[LDA+U] Cs2RbFeF6 (I4/m), no spin (remark: doubtful: it includes the strain energy of another functional's geometry): ΔE relative to the FM-initialized calculation = 2543 meV per Fe atom
[AM05] FeIr2 (P-3m1), spins parallel: largest atomic spin magnetic moment = 2.389 Bohr magnetons
[AM05] ZrPd5Ga (P4/mmm), -1% strain applied along the [001] axis: theoretical bandgap = 0.00 eV
[N12-SX] AuBiO2 (P63/mmc): strong optical absorption onset E_onset at 10 μm⁻¹ = 3.431 eV, reflectance R at λ = 589 nm = 18.57 %, RI at 589 nm = 2.514, extinction coefficient at 589 nm = 0.000, RI at 193 nm = 2.375, extinction coefficient at 193 nm = 1.792
[HSE06 hybrid DFT] CrTi2HfN4 (Cmmm): magnetic moment per atom = 0.25 Bohr magnetons per atom
[WC] monoclinic NbTe2 (C2/m), ε_biax = +4.5% in the (010) plane, all other strains zero: theoretical bandgap = 0.00 eV [experiment: unstrained NbTe2 (C2/m): band gap = 0 eV (a metal, no gap)]
[MACE-MPA-0 (machine-learned potential)] LuYTl6 (P4/mmm): average volume per atom = 26.9 Å³/atom
[MACE-MPA-0 (machine-learned potential)] AcOH (R-3m): average volume per atom = 18.2 Å³/atom
[DFT (PBEsol)] NaAg6Sn2 (P4/mmm): softest optical mode frequency at q = 0 (negative if unstable) = 53.95 1/cm
[r2SCAN meta-GGA] WMo2Co2 (I4mm): magnetic moment per atom = 0.41 Bohr magnetons per atom
[r2SCAN meta-GGA] CoNi2Cu3Al6 (Pm), (001) plane strained biaxially by +4.5%: magnetic moment per atom = 0.07 Bohr magnetons per atom
[HSE06 hybrid DFT] Mg8SeTe7 (Fmm2), +0.75% biaxial strain in the (100) plane: average volume per atom = 32.9 Å³/atom
[HSE06 hybrid DFT] RbCN (Pmmn): polycrystalline transverse sound velocity = 1.406 km s⁻¹, elastic Debye temperature θ_D = 157.2 K
[MS-B86bl] ordered Ga2.5Al0.5NAs2 (Cm): density of electronic states g(E) within roughly 0.4 eV on either side of the Fermi level = 0.030 states/eV per atom
[r2SCAN meta-GGA] K6AsBi (P-6m2): formation energy from the elements = -0.48 eV/atom
[SevenNet-0 (machine-learned potential)] FeIr2Co (Pmmn): average volume per atom = 12.8 Å³/atom